Simulation summary

formula; space group; system; theory; result
Ca15Sn16RuO48 (calcium tin ruthenium oxide); R3, rhombohedral; -; B3LYP; total magnetic moment per atom 0.05 μ_B/atom
Ti2WO7 (titanium tungsten oxide); P21/m, monoclinic; -; r2SCAN+rVV10; "ρ 5.34 g/cc; energy relative to competing phases 55 meV/atom; cohesive energy Ec 6.72 eV/atom; N(EF) 0.04 per eV per atom"
Mg3B2N4 (113) surface; Ccce, orthorhombic; -; r²SCAN; surface energy 0.71 J m⁻²
Ni3Ga2GeSi3 (10-11) surface; P3m1, trigonal; no spin; r²SCAN; surface energy 1.15 J m⁻²